Simulation summary

formula & space group & system & functional & remark & result \\
\hline
Ca5Bi3O & I4/mcm & - & r2SCAN+rVV10 & - & magnetic moment 0.00 μB per atom \\
tetragonal Zr₂B (zirconium boride) & I4/mcm & - & r2SCAN & - & volume 16.5 Å³ per atom \\
orthorhombic Ga₁₀Ge₂O₁₉ & Cmc2₁ & - & HSE06 & - & calculated least direct gap 3.44 eV; calculated band gap with spin-orbit coupling 3.44 eV; density 4.98 g/cm³; energy above competing phases 45 meV/atom \\
monoclinic Pd₇SnSb₂ (palladium tin antimonide) & P2₁/m & (010) slab & r2SCAN & - & surface energy 0.82 J/m² \\
triclinic Cr₇Ba₈SbF₄₀ & P1 & - & r2SCANh & the magnetic order is undecided & largest atomic moment 2.38 μB; magnetisation 0.04 T; lead of parallel spins over the best other order -2 meV per magnetic atom \\
Y5S7 & C2/m & - & r2SCAN & - & formation energy -2.40 eV per atom \\
triclinic Lu₂₄Cu₇MnO₄₈ (lutetium copper manganese oxide) & P1̄ & - & r2SCAN+U & the magnetic order is undecided & largest atomic moment 3.25 μB; magnetisation 0.05 T; lead of parallel spins over the best other order 0.0 meV per magnetic atom \\
(210)-oriented orthorhombic Zn₂GeO₄ surface & Pnma & - & HSE06, as a correction to r2SCAN+rVV10 & - & ionisation energy by HSE06 8.78 eV; electron affinity by HSE06 4.73 eV \\
Zr2NbC3 & Pnma & (010) surface & r2SCAN & - & surface energy 1.56 J/m² \\
tetragonal Sr₃Ga₂O₆ (strontium gallium oxide) & I4/mmm & - & r2SCAN & - & calculated band gap 1.75 eV \\
triclinic ErSbO₄ & P1̄ & - & HSE06 & 4f levels left out & calculated band gap 4.28 eV \\
cubic Zn₂V₂O₇ (zinc vanadium oxide) & Fd3̄m & (211) slab & r2SCAN & - & ionization energy 7.69 eV \\
triclinic Ca₁₂CrV₇O₃₂ (calcium chromium vanadium oxide) & P1 & - & r2SCAN & - & calculated band gap 0.58 eV \\
(211)-oriented tetragonal intermetallic Zr₄NiIr surface & I422 & - & the study of adsorption in BEEF-vdW (on RPBE's structures) & - & spread of the adsorption energy of H over BEEF-vdW's ensemble 0.09 eV \\
Ba2HfO4 & I4/mmm & (001) surface & r2SCAN & on (001), O next to Ba, H to Ba and O & barrier to splitting adsorbed H2O in the try's functional 0.03 eV; transition-state energy for splitting H2O in the try's functional -0.92 eV \\
tetragonal Co₂BeSi (cobalt beryllium silicide) & P4/mmm & - & r2SCAN & - & bulk modulus 231 GPa \\
cubic intermetallic TiTaRu₂ & Fm3̄m & compare: mixture & PBEsol & - & band gap in PBEsol 0.00 eV \\
cubic Mg₂₄Zn₇SnTe₃₂ (magnesium zinc tin telluride) & P4̄3m & - & HSEsol & - & calculated band gap 1.55 eV \\
tetragonal Cu₂CdO₄ (copper cadmium oxide) & I4₁/a & (213) slab & r2SCAN & may be polar & surface energy 1.50 J/m² \\
orthorhombic Ag₂SiTe₂Se & Cmc2₁ & - & HSE06 & - & calculated band gap 1.11 eV \\
rhombohedral intermetallic Zr₃VFe₈ & R3m & - & r2SCAN & - & largest atomic moment 2.51 μB; magnetisation 0.89 T; size of the spin polarisation at Fermi level 25 %; lead of parallel spins over the best other order -50 meV per magnetic atom \\
(101)-oriented tetragonal intermetallic Pt₂CuAl surface & P4/mmm & - & r2SCAN & - & work function 4.69 eV \\
tetragonal CaSnSe₂ (calcium tin selenide) & I4₁/amd & V_{Se}[0] center, Se-rich regime & r2SCAN+rVV10 & - & formation energy 3.45 eV \\
D023 Al₃Hf & I4/mmm & - & r2SCAN & - & shear modulus 90 GPa; Young's modulus 215 GPa \\